Simulation summary

O vacancy with 2 H added, near the interface between amorphous SiO₂ and the amorphous InGaZnO₄ beneath it (model 2), at a depth of 3.2 Å in amorphous InGaZnO₄ from interface 1
functional: TASK
remark: one site in one model; shallow levels aren't counted; the passivant doesn't stay bonded at the defect; the defect moves or rebonds away from this site; its depth differs with its charge
stable charge with the Fermi level at the VBM of amorphous InGaZnO4: 4 e
stable charge with the Fermi level at the CBM of amorphous InGaZnO4: 2 e

substitutional magnesium (Mg_Ga) near the interface in an amorphous Al₂O₃-on-InGaZnO₄ stack, both layers amorphous, at a depth of 2.3 Å in amorphous InGaZnO₄ from interface 1
functional: r2SCAN
remark: one site in one model; shallow levels aren't counted; includes a wider rearrangement of the stack
stable charge with the Fermi level at the VBM of amorphous InGaZnO4: 1 e
stable charge with the Fermi level at the CBM of amorphous InGaZnO4: -1 e